Task: estimate the GFN1-xTB (tight binding) result for cubic Si5Ge3 in P-43m, no. 215 (P = 0.5 GPa).
Answer: wavenumber of the lowest-lying optical phonon at the Brillouin zone centre (negative if imaginary) 77.43 cm-1

Task: estimate the LDA result for ScBN2 in P-6m2 (on the lattice of AlBN2).
Answer: N(E) within ~0.2 eV of EF 0.383 states/eV per atom

Task: estimate the SCAN result for tetragonal CdSc2S4 in I-4, no. 82 (at the lattice parameters of CdAl2S4).
Answer: hole effective mass (harmonic mean over directions) 1.963 m0

Task: estimate the PBE+U result for Y2Mn2S7 in Fd-3m (spins ferromagnetic).
Answer: magnetization M 0.57 μ_B/atom

Q: What does PET-OMAD-S (machine-learned potential) give for monoclinic BiSbSe3 in Cc, no. 9 (-2% (100) biaxial strain) (remark: doubtful: it relaxed to a cell whose proportions differ from the given one's by over 8%)?
A: The mean atomic volume is 26.4 Å³/atom.

Task: estimate the r²SCAN result for orthorhombic ZnGeN2 in Ima2, no. 46.
Answer: formation enthalpy 0.13 eV per atom

Q: What does r²SCAN give for Bi2Fe2Al2O9 in Pbam?
A: The magnetization M is 0.00 μ_B/atom.

Q: What does PBEsol give for anatase-type ZrO2 in I41/amd, no. 141 (+3% [001] uniaxial strain)?
A: The unit cell dimension a is 3.962 Å, the length of lattice vector c is 10.98 Å, the crystallographic density Dx is 4.749 g/cm^3, the mean nearest-neighbor separation is 2.061 Å, the minimum distance from Zr to its nearest neighbors is 2.061 Å and the distance from Zr to its farthest first-shell neighbor is 2.176 Å.
As measured, unstrained ZrO2 (phase not stated) has a density of 5.76 g/cm³.

Task: estimate the r²SCAN result for hexagonal W2S3Se in P-6m2, no. 187 (ordering with P-6m2 symmetry, 20% of pairs unlike) (remark: doubtful: it includes the strain energy of another functional's geometry).
Answer: total energy with respect to the P3m1-ordered phase 0.712 meV/atom

Task: estimate the r²SCAN result for rhombohedral Rh3Ge2Se2 in R-3m, no. 166 (remark: without LO-TO splitting).
Answer: highest-frequency Γ mode without LO–TO splitting 310 cm-1

Q: What does PBEsol give for trigonal TiNb2N3 in P-3m1, no. 164 (at the lattice parameters of HfNb2N3)?
A: The N(E) within ~0.2 eV of EF is 0.504 states/eV per atom.

Task: estimate the PBEsol result for hexagonal InAlO3 in P63/mmc, no. 194 (-2% (0001) biaxial strain).
Answer: hole effective mass (harmonic mean over directions) 1.586 m0, strain energy per atom 9.646 meV/atom and average of the two in-plane principal stresses (tension taken as positive) -7.338 GPa